Computed values

| compound | space group | system | functional | remark | result |
|---|---|---|---|---|---|
| Sc6FeSe2 | No. 189 | - | PBEsol | - | formation energy from the elements -0.81 eV atom⁻¹ |
| Sr2Ag2Ga | C2/c | (100) surface, 5.0 Å film | PBEsol | - | calculated VBM–CBM gap 0.00 eV |
| Li2WPd9 | P4/mmm | - | r2SCAN+SOC | - | density of states N(E) averaged over approximately EF ± 0.4 eV 0.758 states/eV per atom |
| MnRhAsO | P4/nmm | N substituting for O, 1 in 8 | PBEsol+DMFT | - | max. long-lived d moment (PM state) 4.644 μB; maximum instantaneous local moment of a d shell 4.681 μB |
| TiAuAl(110) surface | No. 216 | 12.8 Å film | r2SCAN+SOC | - | calculated VBM–CBM gap 0.00 eV |
| Ti2InN | No. 166 | Sn substitutional on In (SnIn), 1 in 7 | mBEEF | doubtful: it includes the strain energy of another functional's geometry | ΔE_sub 0.15 eV |
| Mn5ZnGa2(100) surface | No. 139 | 5.6 Å film | HSE06 | - | calculated VBM–CBM gap 0.00 eV |
| AgNCO | No. 63 | Na substitutional on Ag (NaAg), 12.5% Na | r2SCAN+D3(BJ) | - | a-axis lattice constant 3.725 Å; b 10.68 Å; length of lattice vector c 5.946 Å; average of the 2 shortest interatomic distances from the doping site 2.352 Å; volume change per atom 0.611 % |